Calculated properties

compound, space group, method, formation energy [eV/atom]
LiIr3, "P63/mmc, No. 194", r2SCAN meta-GGA, -0.02
Cs3CrCl6, "P21/c, No. 14", GGA-PBE, -1.72
Hg3CdSe4, I-42m, r2SCAN+rVV10, -0.35
BaCu5CdP2, "P4/mmm, No. 123", r2SCAN meta-GGA, -0.39